* Y2TeO6 in I-42m, no. 121: revTPSS effective mass of electrons 0.62 mₑ
* Hf3Pd2In3 in P-62m, no. 189: TM calculated energy gap 0.00 eV
* Lu3CuSiSe7 in P63: r2SCAN meta-GGA calculated lowest direct bandgap 1.956 eV
* Mo4IrRhCu2 in P4/mmm, no. 123: DFT-LDA atomic volume 13.7 Å³/atom
* Pb3SnSeTe2S in Fmm2, no. 42: HSE06 hybrid DFT ΔHf -0.45 eV per atom
* Na2ZnSiSe4 in I-42m: DFT (PBEsol) direction-averaged hole mass mh (harmonic mean) 0.946 mₑ, elastic stiffness c11 44.59 GPa, elastic stiffness c12 38.22 GPa, elastic stiffness c13 25.53 GPa, elastic stiffness c33 66.62 GPa
* YSi2 in P6/mmm, -2% uniaxial strain along [0001]: DFT-LDA density of electronic states g(E) within roughly 0.2 eV on either side of the Fermi level 0.577 states/eV per atom, Fermi velocity averaged over the Fermi surface 7.008 10⁵ m/s
* Cs2Se5 in C2/m, no. 12: r2SCAN meta-GGA effective mass of electrons 0.47 mₑ